Calculated properties

Within DFT-HSE06, a substitutional cobalt impurity at the aluminum site (Co(Al)) (next to 1 N) in In6Al2N5P3 [P1, No. 1] (1/4 substitution) (remark: doubtful: it includes the strain energy of another functional's geometry) is found to have a substitution energy E_sub of 2.5 eV.